Simulation summary

NH2/NH-terminated amorphous Si3N4 (4.3 NH2/nm², 4.3 NH/nm²), reaction N-H* + GeCl4 → N-GeCl3* + HCl, cell footprint 1.16 nm² / ωB97M-V//r2SCAN+rVV10 (remark: not checked against measurements; its edge-sharing tetrahedra may be unusually reactive; one patch of a glass that a learned potential made; the slab has a lower form) / reaction energy (from the separated reactants to the separated products) -0.18 eV
clean Ru(0001), reaction AlMe2* → AlMe* + Me* (further dissociation; following AlMe3 → AlMe2* + Me*; the grafted Al is bonded to three Ru of the surface), cell cross-section 1.01 nm² parallel to the surface / r2SCAN+rVV10 (remark: not checked against measurements; a ligand had already left the adsorbed group, unlike in the equation; other bonds change too; the starting fragment isn't quite the equation's; the surface rearranged as it relaxed) / reaction energy 0.52 eV
clean Mo(110), reaction RuO4 → Ru* + O* + O* + O* + O*, cell footprint 1.12 nm² / optB88-vdW//r2SCAN+rVV10 (remark: not checked against measurements) / reaction energy (from the separated reactants to the adsorbed products, with the surface annealed) -12.98 eV
protonation of adsorbed acac by CH3CH2OH* to form Hacac* and CH3CH2O* on Ir(111), Hacac: acetylacetone (enol), acac: acetylacetonate / r2SCAN+rVV10//rev-vdW-DF2 (remark: not checked against measurements) / reaction energy (each species adsorbed separately) 0.14 eV
*CH3I → *CH3 + *I on the Al/Sc-terminated Al3Sc(111) facet / r2SCAN+rVV10//rev-vdW-DF2 (remark: not checked against measurements) / reaction energy (each species adsorbed separately) -1.68 eV
fluorinated β-Ga2O3(010) with 11.6 F/nm², ligand transfer F* + BCl3 → Cl* + BFCl2, which hands Cl to a top Ga atom (originally bonded to 3 F and 2 O; already with 1 Cl in place of as many F), simulation cell with a 1.37 nm² cross-section parallel to the surface / r2SCAN+rVV10 (remark: not checked against measurements; the ligand ends on another atom; the surface is metastable, as it has a lower form) / reaction energy (from the separated reactants to the separated products) -0.93 eV
reaction Ru(CH3C(O)CC(CH3)O)* → Ru* + CH3C(O)CC(CH3)O* on Ru/Si-terminated CsCl-type RuSi(110) / rev-vdW-DF2 (remark: this method puts whole depositions too far uphill) / reaction energy (each species adsorbed separately) 0.54 eV
the reaction Ti(N(CH3)2)3(Cp)* + H* → Ti(N(CH3)2)3* + CpH* on Al-terminated Al3Ti(110) / r2SCAN+rVV10//rev-vdW-DF2 (remark: this method puts whole depositions too far uphill) / reaction energy (each species adsorbed separately) -0.78 eV
the reaction Al(CH3)3* + IrCl(CO)3* → Al(CH3)3Cl* + Ir(CO)3* on Al/Ir-terminated IrAl(110) / rev-vdW-DF2 (remark: this method puts whole depositions too far uphill; a bond is so stretched that an adsorbate may be little more than its pieces) / reaction energy (each species adsorbed separately) -0.10 eV
α-cristobalite SiO2(101) surface with 4.9 single silanols/nm², etch step (*CH2)(*O)2SiF + HF(g) + NH3(g) → (*CH2)(*O)SiF2 + *OH + NH3(g) (HF breaking the Si-O back bond, with NH3 as the proton's relay; CH2 in place of one of the site's O neighbours), computational cell spanning 1.63 nm² in the surface plane / RPBE//r2SCAN+rVV10 (remark: not checked against measurements) / reaction energy (from the separated reactants to the separated products) 0.57 eV / reaction energy (from the separated reactants to the separated products, at the best site found) -0.04 eV / reaction energy (from the separated reactants to the adsorbed products, before desorption) 0.41 eV
splitting of adsorbed CHNH2 into adsorbed CHNH and one hydrogen adatom on the silicon-terminated (10-11) plane of hexagonal MoSi2 / RPBE//rev-vdW-DF2 (remark: not checked against measurements) / reaction energy (each species adsorbed separately) -0.42 eV
TiN(111) + 1 ML O (next-layer N sites) + 1/3 ML H (on O), reaction O-H* + Ru(tmm)(CO)3 → O-Ru(CO)3(tmm·H)* (Ru(tmm)(CO)3 = tricarbonyl(trimethylenemethane)ruthenium) at a full inhibitor layer of trimethoxy(propyl)silane (bound by Si(nPr)(OMe)3 + H* → SiC5H13O2* + CH4O; 1.8 per nm²), less one molecule per cell,, cell footprint 1.62 nm² / r2SCAN+rVV10 (remark: not checked against measurements) / reaction energy (from the separated reactants to the adsorbed products) -0.69 eV